Relaxed structures from a DFT study of the gas-phase reaction Ru(cyclo[CHCHCHCHN])(EtCp) + Si(NH2)4 → Ru(cyclo[CHCHCHCHN])(NHSi(NH2)3) + EtCpH; second reactant: a molecular model of an amino group, surface modeled: silicon nitride, EtCpH: 1-ethylcyclopentadiene

They can include metastable forms and fragments. Learned potentials proposed many of the starting structures.

A free molecule (4 C, 11 H, 5 N, 1 Ru and 1 Si atoms, singlet), relaxed in ωB97X-D3(BJ):
22
pbc="F F F"
Ru -0.041 -0.436 -0.775
C -1.313 -1.314 -2.236
H -2.396 -1.392 -2.158
C -0.343 -2.264 -1.825
H -0.515 -3.234 -1.363
C 0.936 -1.68 -2.152
H 1.924 -2.122 -2.028
N 0.785 -0.463 -2.777
C -0.568 -0.208 -2.792
H -0.96 0.696 -3.255
N -0.769 -0.41 1.036
H -1.497 -0.972 1.447
Si 0.071 0.875 1.732
N 1.031 1.18 0.254
H 2.019 0.972 0.316
H 0.929 2.081 -0.193
N 0.983 0.444 3.109
H 1.28 -0.505 3.262
H 1.469 1.11 3.686
N -0.683 2.363 2.149
H -1.287 2.818 1.481
H -1.056 2.461 3.082

The products' complex (11 C, 21 H, 5 N, 1 Ru and 1 Si atoms, singlet), relaxed in ωB97X-D3(BJ):
39
pbc="F F F"
Ru -0.156 0.5 -1.452
C 2.378 -1.563 3.194
H 3.336 -1.895 2.766
H 2.364 -0.461 3.167
H 2.353 -1.872 4.25
C 1.198 -2.147 2.422
H 0.248 -1.819 2.883
H 1.196 -3.249 2.514
C 1.158 -1.79 0.963
C 0.061 -2.292 0.05
H 0.129 -3.39 -0.06
C 0.342 -1.6 -1.269
H 0.05 -2.092 -2.2
C 1.527 -0.834 -1.128
H 2.234 -0.612 -1.932
C 1.999 -0.994 0.27
H 2.889 -0.501 0.67
C -1.158 0.609 -3.372
H -1.926 -0.085 -3.708
C -1.343 1.89 -2.744
H -2.285 2.349 -2.45
C -0.046 2.433 -2.592
H 0.225 3.388 -2.138
N 0.929 1.601 -3.075
C 0.249 0.485 -3.542
H 0.793 -0.329 -4.022
N -1.808 0.004 -0.274
H -2.664 -0.303 -0.701
H -0.941 -2.051 0.442
Si -1.583 1.198 0.863
N 0.176 1.299 0.526
H 0.752 0.641 1.04
H 0.595 2.218 0.586
N -2.084 2.849 0.727
H -3.003 3.092 1.065
H -1.874 3.363 -0.115
N -2.07 0.764 2.443
H -2.16 -0.202 2.71
H -2.079 1.399 3.224
